Calculated properties

r²SCAN run on amorphous In-Ga-Zn oxide (In:Ga:Zn = 1:4:1), O atom (bonded to 3 Ga; 2.52 Å from the defect) at an O vacancy holding one H (charge +1; as H on metal; the missing O was bonded to 1 In and 2 Ga; nearest metals Ga at 2.0 Å, In at 2.1 Å, Ga at 2.2 Å, Ga at 3.1 Å and In at 3.6 Å) (remark: such values missed their lab check; a learned potential made the glass) finished: C_Q (e²qQ/h) of ¹⁷O = 5.41 MHz, η (EFG) = 0.70
HSE06 on r2SCAN geometries run on a-Ga-Zn-O (cation ratio Ga:Zn = 2:1), O atom (bonded to 1 Ga and 2 Zn; 1.60 Å from the defect) at an O vacancy holding two H (charge +2; as one H on metal and a hydroxyl; the missing O was bonded to 2 Ga and 2 Zn; nearest metals Ga at 1.7 Å, Ga at 2.3 Å, Zn at 2.4 Å, Zn at 2.5 Å and Ga at 3.5 Å) (remark: such values missed their lab check; a learned potential made the glass) finished: C_Q (e²qQ/h) of ¹⁷O = -3.08 MHz